r2SCAN0 run on triclinic Sr15LaAcHf15O48 (P1, No. 1) finished: formation enthalpy = -3.7 eV/atom
r2SCAN+U run on monoclinic LiCo34BO36 (Pm, No. 6) finished: formation enthalpy = -1.3 eV/atom
optB86b-vdW run on tetragonal NbHg2 (I4/mmm, No. 139) finished: formation enthalpy = 0.2 eV/atom
r2SCAN+D4 run on trigonal AlSiTe3 (P-31m, No. 162) finished: formation enthalpy = -0.3 eV/atom
r2SCAN meta-GGA run on ScNiRhIn (F-43m) finished: formation enthalpy = -0.6 eV/atom
r2SCAN meta-GGA run on BaB6C15N3 (R32) finished: formation enthalpy = -0.4 eV/atom
r2SCAN meta-GGA run on cubic Hf3TiC4 (Pm-3m, No. 221) finished: formation enthalpy = -1.0 eV/atom
r2SCAN meta-GGA run on Co3RuAl4 (Im-3m) finished: formation enthalpy = -0.6 eV/atom